Calculated properties

With DFT-r2SCAN, we obtain for the (113) ScPd5Sn surface (P4/mmm, No. 123) a surface formation energy of 1.53 J/m2. With DFT-r2SCAN, we obtain for the (10-1) Sc6O5 surface (C2/m, No. 12) a surface formation energy of 1.06 J/m2.